PBEsol predicts that In1 Sc1 Zr1 [P6₃/mmc, no. 194] has an elastic constant C44 of 50.13 GPa, a Poisson's ratio (Hill average) of 0.283, a longitudinal speed of sound in a polycrystal of 4.844 km/s, a transverse speed of sound in a polycrystal of 2.664 km/s and an elastic Debye temperature of 316.7 K.
MACE-MPA-0 (machine-learned potential) gives ordered Cd₀.₂₅Zn₀.₇₅S₀.₂₅Te₀.₇₅ [Amm2, no. 38] a volume of 28.8 Å³ per atom.
SOGGA predicts that ordered LaFeGe₀.₅Si₀.₅ [P4mm, no. 99] has a density of states within about 0.4 eV of the Fermi level of 0.931 states/eV per atom.
BEEF-vdW gives the (101̄0) face of Au2 In1 La1 [P6₃/mmc, no. 194] (thickness t = 12.5 Å) (remark: doubtful: it includes the strain energy of another functional's geometry) a surface energy of 0.93 J/m².
N12 gives an I-on-Te substitution (I_Te) in Ag1 Bi1 Te2 [R3̄m, no. 166] (site fraction 1/14) (remark: doubtful) a density of states within about 0.4 eV of the Fermi level of 0.237 states/eV per atom.
r²SCAN gives the (112̄0) face of ordered In₀.₆Ga₀.₄P₀.₈Sb₀.₂ [R3m, no. 160] (thickness t = 8.2 Å) a mean distance to the nearest neighbour of 2.466 Å, a distance between the film's outermost nuclei of 7.886 Å and a shortest distance between two atoms of 2.316 Å.
WC gives the (001) surface of BaPdGe [P213] (13.5 Å film) a work function of 2.56 eV.
OFR2 gives a Ti-on-Nb substitution (Ti_Nb) in Nb1 Ni2 [Fd3̄m, no. 227] (site fraction 1/8) a density of states within about 0.4 eV of the Fermi level of 1.189 states/eV per atom and a spin polarisation near the Fermi level of 8.72 %.
r2SCAN+SOC predicts that Sr4In2Au6SnGe7 [I-42m] has a density of states within about 0.4 eV of the Fermi level of 0.267 states/eV per atom.
PBEsol predicts that the (100) face of Co1 Pt1 W2 [I4/mmm, no. 139] (thickness t = 3.8 Å) has a surface energy of 3.05 J/m².
rev-vdW-DF2 gives Sn2ZrS6 [C2/m] a volume of 22.8 Å³ per atom.
HSE06 predicts that Ag1 Al1 Au1 Hg1 Sc4 [C2/m, no. 12] has a density of states within about 0.4 eV of the Fermi level of 0.523 states/eV per atom and an energy of mixing from Sc4Ag2HgAl and Sc4Au2HgAl in the R-3m structure of -3.241 meV/atom.
r²SCAN predicts that MgV2O4 [I41/amd] (remark: not the ground state) has a lattice constant a of 5.932 Å and a lattice constant c of 8.393 Å.
PET-OMat-S (machine-learned potential) gives Ba1 Se3 Ti1 [P3m1, no. 156] a volume of 27.8 Å³ per atom.
PBEsol predicts that a C-on-N substitution (C_N) in N1 Y5 [R3̄m, no. 166] (site fraction 1/4) has a density of states within about 0.4 eV of the Fermi level of 1.094 states/eV per atom.
r2SCAN+D3(BJ)-ATM predicts that a Zn-on-P substitution (Zn_P) in a sheet of Ag1 P2 S6 V1 (site fraction 1/4) (remark: not the ground state) has a net spin moment of the cell of 3 μB and a largest spin moment on one atom of 1.799 μB.
PBEsol gives the (100) face of Pd1 Si3 Sr1 [I4mm, no. 107] (thickness t = 4.3 Å) a work function of 3.93 eV.
PET-OMAD-S (machine-learned potential) predicts that Ru3Ga2Al [Cmmm] (remark: without LO-TO splitting) has a highest zone-center phonon of 327 cm⁻¹.
HSE06 predicts that the (0001) face of Au3 Ba1 Bi3 [P6₃/m, no. 176] (thickness t = 9.6 Å) (remark: doubtful: it includes the strain energy of another functional's geometry) has a surface energy of 0.46 J/m².
HISS gives a neutral N vacancy (V_N) (site 2 of 3) in Mo1 N6 Nb2 Zr3 [P6̄m2, no. 187] (calculated in a cell of 48 atoms) a density of states within about 0.4 eV of the Fermi level of 0.343 states/eV per atom.
HSE06+D3(BJ) gives Ag2 I4 Mn1 [P4̄2m, no. 111] a calculated widest gap near the Fermi level of 3.244 eV, a calculated gap between filled and empty levels of 3.244 eV and a largest spin moment on one atom of 4.485 μB.
PBEsol gives the (110) face of Ba1 Pd1 Sb2 Zn1 [P4/nmm, no. 129] (thickness t = 9.5 Å) a density of states within about 0.2 eV of the Fermi level of 0.428 states/eV per atom.
r2SCAN+D3(BJ) predicts that TaSnSe4 [C2/m] has a formation energy of -0.65 eV per atom.
HSE06 gives Cs1 I3 K2 [I4/mmm, no. 139] a volume of 51.0 Å³ per atom.
rev-vdW-DF2 gives the (001) face of La1 Rh1 Sn2 [Cmcm, no. 63] (thickness t = 6.9 Å) a work function of 4.09 eV.
SevenNet-0 (machine-learned potential) predicts that Se substituting for O (3-fold site) in RbH3O2 [Cc] (1 in 12) has a substitution energy of 1.91 eV.
PET-OMat-S (machine-learned potential) gives La1 N1 Rh2 Si2 [I4/mmm, no. 139] (remark: without LO-TO splitting) a highest zone-center phonon of 935 cm⁻¹.
PBEsol gives a neutral F vacancy (V_F) (next to 1 Ca, 8 F, 1 Na and 2 Y) in Ca1 F6 Na1 Y1 [P3, no. 143] (27-site supercell, all Δμ = 0 relative to the elemental phases) a formation energy of 6.54 eV.
PET-OMat-S (machine-learned potential) predicts that Cu3 Ga3 Hf1 Ti2 [Amm2, no. 38] has a formation energy of -0.30 eV per atom.
MACE-MPA-0 (machine-learned potential) predicts that a Hf-on-Cu substitution (Hf_Cu) in delafossite ScCuO₂ [R3̄m, no. 166] (site fraction 1/7) has a substitution energy of -1.73 eV.
HSE06 predicts that a neutral Li-on-Rh antisite (Li_Rh) in Ga2 Li1 Rh1 [Fm3̄m, no. 225] (calculated in a cell of 64 atoms) has a density of states within about 0.4 eV of the Fermi level of 0.271 states/eV per atom.
PBEsol predicts that ordered Hf₁.₅Zr₀.₅CSn [P3m1, no. 156] has a bulk modulus of 146 GPa.